Calculated properties

YScSe3 (C2/m, No. 12), zirconium-for-yttrium substitution (Zr_Y) by r²SCAN+rVV10 with HSE06 band edges -> unpaired electrons (charge +1) 0.00, unpaired electrons (charge 0) 1
tetragonal germanium(IV) oxide, lithium in an interstitial position (Li_i) by r²SCAN with HSE06 band edges -> transition level above valence band (+1/0) 3.71 eV, transition level below conduction band (+1/0) 0.02 eV